DFT results

hexagonal tungsten mononitride (0001)/palmierite-type Ba3P2O8 (0001) interface by r2SCAN+rVV10 (remark: this method failed a lab check: work of separation) → W_sep 0.712 J/m2
Fm-3m ThN(100) on P-4m2 InGaAs2(001) [zincblende (100)] by r2SCAN+rVV10 (remark: this method failed a lab check: work of separation) → W_sep 1.66 J/m2
fcc aluminum (100)/cubic neodymium monoselenide (100) interface by r2SCAN+rVV10 → W_sep 1.42 J/m2, shortest distance across the interface 3.07 Å, contact potential 1.74 eV
Zn(0001) on HfO2(101) (tetragonal zirconia structure) by r2SCAN+rVV10 (remark: this method failed a lab check: a work of adhesion's change between two substrates) → W_sep 0.590 J/m2, work of adhesion W_ad (at most 2γ_metal) 0.587 J/m2
cubic ScPt (111)/trigonal samarium oxysulfide (0001) interface by r2SCAN+rVV10 (remark: this method failed a lab check: work of separation) → W_sep 1.60 J/m2
rock-salt terbium arsenide (100)/fcc aluminum (100) interface by r2SCAN+rVV10 → W_sep 1.12 J/m2, shortest distance across the interface 2.54 Å, contact potential -0.295 eV
rock-salt lithium iodide (100)/tetragonal PrSF (001) interface by r2SCAN+rVV10 → W_sep 0.217 J/m2, shortest distance across the interface 2.64 Å, interface dipole barrier -0.0983 eV
orthorhombic disilicon dinitride oxide (110)/cubic aluminum phosphide (110) interface by r2SCAN+rVV10 → W_sep 1.35 J/m2, shortest distance across the interface 1.84 Å, interface dipole barrier 0.346 eV
hexagonal niobium diselenide (0001)/orthorhombic strontium zinc oxide (001) interface by r2SCAN+rVV10 (remark: this method failed a lab check: work of separation) → W_sep 0.610 J/m2
double perovskite tricalcium tungstate (010)/cubic germanium (110) interface, fit 3 by r2SCAN+rVV10 → W_sep 1.28 J/m2, shortest distance across the interface 1.88 Å, interface dipole barrier -1.66 eV
monoclinic arsenic telluride (001)/orthorhombic calcium hydride (001) interface by r2SCAN+rVV10 → W_sep 0.475 J/m2, shortest distance across the interface 1.65 Å, interface dipole barrier 0.790 eV
tetragonal calcium molybdate (001)/tetragonal K2HgO2 (001) interface by r2SCAN+rVV10 → W_sep 0.521 J/m2, shortest distance across the interface 2.47 Å, interface dipole barrier 3.05 eV